crystal & system & functional & remark & activation barrier (from the start of the path) [eV] & reverse barrier (largest rise from a minimum to a saddle) [eV] \\
\hline
InP (110) surface, otherwise clean & reaction SH* → S* + H* (decomposition of an adsorbed fragment; the group's H moves to a surface P atom that is three or more bonds from its site, and its S atom bonds to a surface In atom that is two bonds from its site) at two bonded surface atoms (In-SH and P-H), lateral cell area of 1.47 nm² & ωB97M-V//r2SCAN+rVV10 & r2SCAN+rVV10 missed its lab check on barriers & 0.93 & 0.25 \\